Q: What does HSE06 on r²SCAN geometries give for GaN (P63mc) at a doping level of 1.2×10²¹ cm⁻³ (2.78% substitution of N by Sb) (non-SOC calculation, ordered array of neutral impurities, host at its undoped r2SCAN lattice constants) (remark: not checked against measurements)?
A: The calculated mean energy of the second-lowest Sb p level in the gap (above the valence band edge) is 1.32 eV, the calculated bottom of the second-lowest Sb p level in the gap (above the valence band edge) is 1.24 eV, the calculated top of the second-lowest Sb p level in the gap (above the valence band edge) is 1.44 eV, the filling of the second-lowest Sb p level in the gap is 100 % and the share on Sb of the second-lowest Sb p level in the gap is 39 %.